Simulation summary

non-crystalline In–Ga–Zn oxide with [In]:[Ga]:[Zn] = 1:2:1, Zn atom (bonded to 3 O; to 5 O without the defect; 2.46 Å from the defect) at an O vacancy (charge 0; the missing O was bonded to 1 In, 2 Ga and 1 Zn; nearest metals In at 1.4 Å, Ga at 1.8 Å, Zn at 2.5 Å, Ga at 2.5 Å and Ga at 3.5 Å) by LAK on r2SCAN geometries (remark: such values missed their lab check; a learned potential made the glass) -> QCC C_Q for Zn-67 45.5 MHz
amorphous In-Zn oxide (In:Zn = 1:2), Zn atom (bonded to 4 O at 1.93 to 2.04 Å), defect-free, quenched sample 1 by HSE06 on r2SCAN geometries (remark: such values missed their lab check; a learned potential made the glass) -> QCC C_Q for Zn-67 32.4 MHz
low-density amorphous InGaZnO₄ (5.53 g/cm³), Zn atom (bonded to 4 O; 3.55 Å from the defect) at interstitial H (charge +1; as a hydroxyl; nearest metals Zn at 2.4 Å, Ga at 2.5 Å, Ga at 2.5 Å, In at 2.6 Å and In at 3.0 Å) by LAK on r2SCAN geometries (remark: such values missed their lab check; a learned potential made the glass) -> QCC C_Q for Zn-67 20.2 MHz
amorphous In-Ga-Zn oxide (In:Ga:Zn = 1:3:6), Zn atom (bonded to 4 O at 1.86 to 2.46 Å), defect-free, quenched sample 4 by HSE06 on r2SCAN geometries (remark: such values missed their lab check; a learned potential made the glass) -> QCC C_Q for Zn-67 -40.6 MHz
non-crystalline In–Ga–Zn oxide with [In]:[Ga]:[Zn] = 2:1:2, Zn atom (bonded to 4 O; 3.26 Å from the defect) at an O vacancy (charge +2; the missing O was bonded to 1 Ga and 3 Zn; nearest metals Ga at 2.1 Å, Zn at 2.2 Å, Zn at 2.3 Å, Zn at 2.7 Å and Zn at 3.2 Å) by r2SCAN meta-GGA (remark: such values missed their lab check; a learned potential made the glass; includes a lasting rearrangement of the glass) -> QCC C_Q for Zn-67 23.6 MHz, EFG tensor asymmetry 0.51
amorphous In-Ga-Zn oxide (In:Ga:Zn = 5:1:3), Zn atom (bonded to 4 O; 3.73 Å from the defect) at an O vacancy holding two H (charge +2; as one H on metal and a hydroxyl; the missing O was bonded to 3 In and 1 Zn; nearest metals In at 2.0 Å, In at 2.5 Å, In at 2.6 Å, Zn at 2.6 Å and In at 3.6 Å) by r2SCAN meta-GGA (remark: such values missed their lab check; a learned potential made the glass; the sign means little, as η is near 1) -> QCC C_Q for Zn-67 -23.7 MHz, EFG tensor asymmetry 0.99
non-crystalline In–Ga–Zn oxide with [In]:[Ga]:[Zn] = 1:1:2, Zn atom (bonded to 4 O at 1.87 to 2.15 Å), defect-free, melt-quenched sample 2 by r2SCAN with semicore states (remark: such values missed their lab check; a learned potential made the glass) -> QCC C_Q for Zn-67 -29.6 MHz
non-crystalline In–Ga–Zn oxide with [In]:[Ga]:[Zn] = 2:1:1, Zn atom (bonded to 5 O; to 4 O without the defect; 2.67 Å from the defect) at interstitial H (charge -1; as H on metal; nearest metals Zn at 1.7 Å, In at 1.9 Å, In at 2.6 Å, Zn at 2.7 Å and In at 3.0 Å) by LAK on r2SCAN geometries (remark: such values missed their lab check; a learned potential made the glass; usually not the lowest form at this charge) -> QCC C_Q for Zn-67 -23.2 MHz
non-crystalline In–Ga–Zn oxide with [In]:[Ga]:[Zn] = 1:1:4, Zn atom (bonded to 4 O at 1.94 to 2.03 Å), defect-free, melt-quenched sample 2 by HSE06 on r2SCAN geometries (remark: such values missed their lab check; a learned potential made the glass) -> QCC C_Q for Zn-67 24.9 MHz
indium zinc oxide (amorphous, 1 In per 5 Zn), Zn atom (bonded to 4 O; 2.95 Å from the defect) at an O vacancy (charge 0; the missing O was bonded to 4 Zn; nearest metals Zn at 1.7 Å, Zn at 1.9 Å, Zn at 2.1 Å, Zn at 2.8 Å and Zn at 2.9 Å) by LAK on r2SCAN geometries (remark: such values missed their lab check; a learned potential made the glass; it may ionize in a larger cell) -> QCC C_Q for Zn-67 16.3 MHz
non-crystalline In–Ga–Zn oxide with [In]:[Ga]:[Zn] = 3:1:2, Zn atom (neighbours O at 1.85, 1.94, 1.99 and 2.28 Å; nearest metal Zn at 2.78 Å; 2.86 Å from the defect) at an O vacancy (charge +2; the missing O was bonded to 1 In, 1 Ga and 2 Zn; nearest metals Zn at 2.6 Å, Zn at 2.9 Å, Ga at 3.1 Å, In at 3.1 Å and In at 3.4 Å) by r2SCAN meta-GGA (remark: such values missed their lab check; a learned potential made the glass; includes a lasting rearrangement of the glass) -> QCC C_Q for Zn-67 39.7 MHz, EFG tensor asymmetry 0.74
amorphous In-Zn oxide (In:Zn = 1:1), Zn atom (bonded to 5 O at 2.06 to 2.22 Å), defect-free, quenched sample 2 by LAK on r2SCAN geometries (remark: such values missed their lab check; a learned potential made the glass) -> QCC C_Q for Zn-67 24.3 MHz